Computed values

amorphous In-Ga-Zn-O (In:Ga:Zn = 10:1:1), In atom (bonded to 5 O; 3.62 Å from the defect) at an O vacancy with one H 2.7 Å away (charge -1; as H on metal; the missing O was bonded to 3 In; the metals nearest to the vacant site are Ga at 1.6 Å, In at 2.1 Å, In at 2.1 Å, In at 2.2 Å and In at 3.9 Å) by r²SCAN (remark: not checked against measurements; a learned potential made the glass; it may ionize in a larger cell; metals trap two of the electrons, and in HSE06 such forms are almost never as stable as charge +1; without the cell's charged background, about 0.2 eV higher per unit of positive charge; with the core hole its sign may differ) -> initial-state In 1s binding energy relative to the average for indium in the defect-free film -0.07 eV, initial-state In 1s core-level binding energy shift relative to the same atom in the defect-free structure -0.03 eV